Simulation summary

r²SCAN predicts that Pb substituting for Ti in β-Ti3Au in Pm-3n (1 in 24) has an energy of substitution of 1.30 eV.

optPBE-vdW predicts that Mg substituting for V in ZnV2O4 in I41/amd (1 in 8) (remark: doubtful: it includes the strain energy of another functional's geometry) has an energy of substitution of -1.35 eV.

PBEsol predicts that substitutional Pt on the Ni site in ordered Hf0.5Zr0.5NiGe2 in #99 (1 in 8) has an energy of substitution of -0.08 eV.

r²SCAN predicts that I substituting for Te (4-fold site) in Rh3Te8 in R-3 (1 in 24) has an energy of substitution of 0.73 eV.

PBEsol predicts that substitutional Se on the Cl site in InMgCl3 in #221 (1 in 24) (remark: doubtful: the cell's symmetry or starting geometry may have kept it from a lower structure) has an energy of substitution of 2.61 eV.

r²SCAN gives substitutional Sc on the Cd site in chalcopyrite CdGeAs2 (1 in 10) an energy of substitution of -0.70 eV.

LDA gives substitutional Cu on the Ni site in NiZr3 in #63 (1 in 6) (remark: doubtful: it includes the strain energy of another functional's geometry) an energy of substitution of 0.74 eV.

r²SCAN predicts that substitutional Al on the In site in BiIn in #129 (1 in 16) (remark: doubtful: it includes the strain energy of another functional's geometry) has an energy of substitution of 0.42 eV.

r2SCAN+SOC gives substitutional Zr on the Hf site (6-fold site) in SnVHf10Sb4 in #5 (1 in 20) (remark: doubtful: it includes the strain energy of another functional's geometry) an energy of substitution of -0.28 eV.

rVV10 predicts that substitutional O on the Se site (site 6 of 6) in ordered HfS0.25Se1.5Te0.25 in #156 (1 in 24) has an energy of substitution of -2.72 eV.

r²SCAN gives substitutional As on the Ge site (4-fold site) in IrTi2Ge2 in #12 (1 in 12) an energy of substitution of 0.09 eV.

PBEsol gives substitutional Si on the N site in GaInNSb in #31 (1 in 8) an energy of substitution of 0.15 eV.

PBEsol gives Co substituting for Ni (site 1 of 3) in Ni3Cu in Pmm2 (1 in 24) an energy of substitution of 0.16 eV.

HSE06 predicts that substitutional Au on the Ge site in GeAs2Te4 in #166 (1 in 4) (remark: doubtful: it includes the strain energy of another functional's geometry) has an energy of substitution of 0.46 eV.

OFR2 gives S substituting for N (site 1 of 2) in ScHf5N6 in C2/m (1 in 18) (remark: doubtful: it includes the strain energy of another functional's geometry) an energy of substitution of 3.04 eV.

r2SCAN+rVV10+SOC gives substitutional Pb on the Al site (site 3 of 4) in Al8Hf3Sc in #156 (1 in 24) (remark: doubtful: it includes the strain energy of another functional's geometry) an energy of substitution of 1.92 eV.

HSE06 predicts that Ni substituting for Co (next to 4 Co, 4 Ru and 4 Ta) in Ta2Ru3Co3 in P4mm (1 in 12) has an energy of substitution of -0.93 eV.

LDA predicts that Na substituting for Mg in Ba2MgBi2 in C2/c (1 in 6) (remark: doubtful: it includes the strain energy of another functional's geometry) has an energy of substitution of 0.63 eV.

PBEsol gives substitutional Hg on the Zn site (site 2 of 2) in Zn2PdBa in #160 (1 in 16) an energy of substitution of -0.13 eV.

r²SCAN gives Zn substituting for W in HfWSi in Pnma (1 in 8) an energy of substitution of 1.05 eV.

MACE-MPA-0 (machine-learned potential) gives substitutional Ga on the Sn site in SnCdCu2S2Se2 in #42 (1 in 4) an energy of substitution of -0.62 eV.

r²SCAN predicts that substitutional Cd on the Ag site (5-fold site) in Ag2HPO4 in #151 (1 in 6) has an energy of substitution of -0.64 eV.

HSE06 gives substitutional Ru on the vanadium site in L10 IrV (1 in 16) an energy of substitution of -0.11 eV.

r2SCAN+rVV10 predicts that substitutional Ir on the In site in pyrochlore-type In2Si2O7 (1 in 8) has an energy of substitution of 4.12 eV.

PBEsol predicts that substitutional Zn on the Cu site in stannite HgCu2GeS4 (1 in 8) has an energy of substitution of 0.03 eV.

AM05 predicts that As substituting for N in MgGeN2 in I-42d (1 in 20) (remark: doubtful: it includes the strain energy of another functional's geometry) has an energy of substitution of 2.80 eV.

r2SCAN+SOC predicts that Ga substituting for Ir in CaIrO3 in P6322 (1 in 6) has an energy of substitution of -2.57 eV.

r²SCAN predicts that substitutional O on the S site in Al2BaS2Se2 in #66 (1 in 8) has an energy of substitution of -1.95 eV.

TM gives substitutional Hf on the La site (next to 4 La and 12 Pt) in Pt8YLa3 in #8 (1 in 9) (remark: doubtful: it includes the strain energy of another functional's geometry) an energy of substitution of 1.50 eV.

r2SCAN+rVV10 predicts that substitutional Ge on the Si site (next to 5 Si, 1 V and 4 W) in WVSi4 in #123 (1 in 16) (remark: doubtful: it includes the strain energy of another functional's geometry) has an energy of substitution of 0.76 eV.

PBEsol predicts that substitutional Mg on the Zn site (8-fold site) in Zn7Ru9Sb8 in #225 (1 in 7) has an energy of substitution of 0.61 eV.

r²SCAN gives substitutional Pb on the Ag site (site 2 of 2) in SnAg2MgTe4 in #82 (1 in 8) (remark: doubtful) an energy of substitution of 0.37 eV.